Computed values

r²SCAN predicts that H interstitial in amorphous Al-Sn-Zn-O (Al:Sn:Zn = 1:2:4) (charge -1, with H bonded to Zn at 1.80 Å, Sn at 1.83 Å, and 2.57 Å from the nearest O) (remark: a learned potential made the glass; this method's wavenumbers just missed their lab check) has a highest harmonic wavenumber of H of 1428 cm-1 and a Bader charge of H of -0.41 e.